DFT results

We ran r2SCAN + T-matrix and Boltzmann transport on interstitial Zn in AlSb (space group F-43m) (neutral, 1e20 defects/cm³, 300 K, relaxation-time approximation) (remark: this method missed its lab check) and found that its frequency below which phonons contribute 50% of κL is 1.5 THz and its phonon mean-free-path threshold below which 50% of heat conduction occurs is 170 nm.